We ran r2SCAN on S substituting for Si at the coincidence interface of Si-terminated NiSi2(111) with O-terminated α-quartz SiO2(0001) (one solute atom per 0.88 nm², matched at 7:4 surface cells, rotated by 19.1°, SiO2 strained by 2.4% and 2.4%) (remark: not checked against measurements; an idealized interface, with no sites tried inside the SiO2; the partner has distorted; the solute relaxes over 1 Å off that site) and found that its E_seg at the most stable segregation site, relative to a substitutional site in bulk NiSi2 (negative if bound) is -1.88 eV.
We ran r2SCAN on manganese substituted for nickel at the Σ11 (113)[1-10] symmetrical tilt grain boundary in fluorite-structured NiSi2 (substituting on the most compressed Ni site, one solute atom per 0.72 nm²) (remark: not checked against measurements) and found that its energy change on moving the solute from a substitutional site in bulk NiSi2 to the segregation site is 0.78 eV.